DFT results

Q: What does r2SCAN meta-GGA give for an O atom (bonded to 3 In and 1 Zn; 3.32 Å from the defect) at an O vacancy holding one H (charge -1; as H on metal; the missing O was bonded to 4 In; nearest metals In at 2.0 Å, In at 2.4 Å, Zn at 2.6 Å, In at 2.8 Å and In at 2.8 Å) in amorphous In-Ga-Zn oxide (In:Ga:Zn = 10:1:1) (remark: such values missed their lab check; a learned potential made the glass; it may ionize in a larger cell; metals trap two of the electrons, and in HSE06 such forms are almost never as stable as charge +1; includes a lasting rearrangement of the glass)?
A: The C_Q (e²qQ/h) of ¹⁷O is 0.94 MHz and the EFG tensor asymmetry is 0.72.

Q: What does PBEsol on HSE06 geometries give for an N vacancy with added H (charge 0; 0.9 Å into the GaN from the interface at the Ga face (0001) of GaN; nearest its centre are H at 0.0 Å, Ga at 1.7 Å and Ga at 1.7 Å) in a stack of coherently strained Al₀.₂₅Ga₀.₇₅N on GaN(0001) (remark: atoms' shifts narrowly missed their lab check; one small model of the interface; the alloy is an ordered stand-in)?
A: The defect-induced Ga 2p XPS binding energy shift in the initial-state approximation, averaged over 2 atoms located 1.7 Å from the center of the defect is 0.49 eV, the defect-induced N 1s XPS binding energy shift in the initial-state approximation, averaged over 4 atoms located 2.6 Å from the center of the defect is 0.06 eV, the defect-induced Ga 2p XPS binding energy shift in the initial-state approximation, averaged over 2 atoms located 2.7 Å from the center of the defect is 0.05 eV, the defect-induced Ga 2p XPS binding energy shift in the initial-state approximation, averaged over 2 atoms located 2.8 Å from the center of the defect is 0.04 eV, the initial-state N 1s binding energy shift due to the defect, for a single atom 3.2 Å from the defect centre is 0.14 eV and the initial-state N 1s binding energy shift due to the defect, for a single atom 3.3 Å from the defect centre is 0.27 eV.

Q: What does HSE06 hybrid DFT give for a Si dangling bond (backed by three O) near the interface of SiO2 on Si(110) (4.3 Å into the amorphous SiO2 from interface 2, total charge 0, reaction: Si-H + HCl → Si-Cl + H2) (remark: one path at one site in one model; not checked against measurements)?
A: The reverse barrier is 2.56 eV.

Task: estimate the LAK on r²SCAN geometries result for a Ga atom (bonded to 5 O; 2.66 Å from the defect) at interstitial H (charge -1; as a hydroxyl; nearest metals Ga at 2.6 Å, Ga at 2.7 Å, In at 2.7 Å, In at 2.8 Å and In at 3.2 Å) in non-crystalline In–Ga–Zn oxide with [In]:[Ga]:[Zn] = 3:1:1 (remark: such values missed their lab check; a learned potential made the glass; metals trap two of the electrons, and in HSE06 such forms are almost never as stable as charge +1).
Answer: quadrupole interaction constant C_Q of the ⁷¹Ga nucleus -17.3 MHz